Simulation summary

With DFT (PBEsol), we obtain for HfZrTi2Se8 [Pmm2] a formation energy of -0.88 eV per atom. With PW91, we obtain for RbAgSe [I4/mmm] (remark: doubtful: it includes the strain energy of another functional's geometry) a formation energy of -0.70 eV per atom. Calculations on ZrSSe [P-6m2] with DFT (r2SCAN) (remark: doubtful: it includes the strain energy of another functional's geometry) yield a formation energy of -1.47 eV per atom. Calculations on TiNi3Al2 [P-3m1] with DFT (PBE) (remark: doubtful: it includes the strain energy of another functional's geometry) yield a formation energy of -0.60 eV per atom.